* a-InZnO (In:Zn = 2:1), O atom (bonded to 4 In; 3.51 Å from the defect) at an O vacancy holding two H (charge +2; as one H on metal and a hydroxyl; the missing O was bonded to 2 In and 2 Zn; nearest metals Zn at 2.2 Å, In at 2.2 Å, Zn at 2.3 Å, In at 2.6 Å and In at 2.9 Å): HSE06 on r²SCAN geometries (remark: such values missed their lab check; a learned potential made the glass; includes a lasting rearrangement of the glass) quadrupole coupling C_Q of ¹⁷O 1.97 MHz
* In<sub>2</sub>O<sub>3</sub> in the amorphous phase, O atom (bonded to 4 In; 3.63 Å from the defect) at an O vacancy holding one H (charge -1; as H on metal; the missing O was bonded to 4 In; nearest metals In at 1.9 Å, In at 2.2 Å, In at 2.4 Å, In at 2.4 Å and In at 3.4 Å): LAK on r²SCAN geometries (remark: such values missed their lab check; a learned potential made the glass; it may ionize in a larger cell; metals trap two of the electrons, and in HSE06 such forms are almost never as stable as charge +1; includes a lasting rearrangement of the glass; the sign means little, as η is near 1) quadrupole coupling C_Q of ¹⁷O 2.98 MHz
* Ga<sub>2</sub>O<sub>3</sub> in the amorphous phase, O atom (bonded to 3 Ga; 2.88 Å from the defect) at an O vacancy (charge 0; the missing O was bonded to 3 Ga; nearest metals Ga at 1.7 Å, Ga at 1.7 Å, Ga at 2.1 Å, Ga at 3.1 Å and Ga at 3.2 Å): HSE06 on r²SCAN geometries (remark: such values missed their lab check; a learned potential made the glass; the sign means little, as η is near 1) quadrupole coupling C_Q of ¹⁷O 3.95 MHz
* amorphous In-Ga-Zn oxide (In:Ga:Zn = 2:3:1), O atom (bonded to 1 In and 2 Ga; to 2 In and 2 Ga without the defect; 3.11 Å from the defect) at an O vacancy (charge 0; the missing O was bonded to 2 In and 2 Ga; nearest metals Ga at 1.6 Å, In at 1.8 Å, In at 2.5 Å, Ga at 2.8 Å and Zn at 2.9 Å): HSE06 on r²SCAN geometries (remark: such values missed their lab check; a learned potential made the glass) quadrupole coupling C_Q of ¹⁷O 5.37 MHz
* amorphous indium gallium zinc oxide with an atomic ratio of In:Ga:Zn = 1:4:1, O atom (bonded to 1 In and 2 Ga; 3.08 Å from the defect) at an O vacancy (charge +2; the missing O was bonded to 3 Ga; nearest metals Ga at 2.3 Å, Ga at 2.3 Å, Ga at 2.9 Å, Zn at 3.0 Å and Ga at 3.0 Å): DFT-r2SCAN (remark: such values missed their lab check; a learned potential made the glass; includes a lasting rearrangement of the glass) quadrupole coupling C_Q of ¹⁷O 5.83 MHz, field-gradient asymmetry η 0.24
* a-InGaO (In:Ga = 1:5), O atom (bonded to 1 In and 3 Ga; to 1 In and 2 Ga without the defect; 2.28 Å from the defect) at an O vacancy (charge 0; the missing O was bonded to 3 Ga; nearest metals Ga at 1.4 Å, Ga at 1.8 Å, Ga at 2.2 Å, Ga at 3.4 Å and Ga at 3.4 Å): LAK on r²SCAN geometries (remark: such values missed their lab check; a learned potential made the glass) quadrupole coupling C_Q of ¹⁷O -3.34 MHz
* amorphous Ga-Zn oxide (Ga:Zn = 1:1), O atom (bonded to 2 Ga and 1 Zn; 2.84 Å from the defect) at an O vacancy holding one H (charge +1; as H on metal; the missing O was bonded to 1 Ga and 2 Zn; nearest metals Zn at 2.0 Å, Ga at 2.1 Å, Zn at 2.3 Å, Ga at 2.9 Å and Ga at 3.2 Å): LAK on r²SCAN geometries (remark: such values missed their lab check; a learned potential made the glass) quadrupole coupling C_Q of ¹⁷O 3.96 MHz
* a-GaZnO (Ga:Zn = 2:1), O atom (bonded to 2 Ga and 1 Zn at 1.83 to 1.96 Å), quenched, defect-free, sample ID 5: DFT-r2SCAN (remark: such values missed their lab check; a learned potential made the glass) quadrupole coupling C_Q of ¹⁷O 5.20 MHz, field-gradient asymmetry η 0.19